Simulation summary

Compound	Space group	Method	Result
InAuNd	P-62m	r²SCAN	maximum ρλ over the transport axes 50.0 ×10⁻¹⁶ Ω m²
AuRh2Ba6	C2/m	r²SCAN	maximum ρλ over the transport axes 52.7 ×10⁻¹⁶ Ω m²
Al9Pt2Mg	I4_1/amd	r²SCAN	maximum ρλ over the transport axes 32.8 ×10⁻¹⁶ Ω m²
Ga4Ni3Mg2	Fmmm	r²SCAN	maximum ρλ over the transport axes 16.3 ×10⁻¹⁶ Ω m²; current spin polarization 5 %